First-principles data

- amorphous InGaZnO₄ with a low mass density of 5.53 g cm⁻³, O atom (bonded to 3 In and 1 Zn; 2.76 Å from the defect) at an O vacancy (charge 0; the missing O was bonded to 3 In; nearest metals In at 1.8 Å, In at 2.3 Å, In at 2.3 Å, Ga at 3.6 Å and Zn at 3.6 Å): LAK on r²SCAN geometries (remark: such values missed their lab check; a learned potential made the glass) ¹⁷O C_Q 3.05 MHz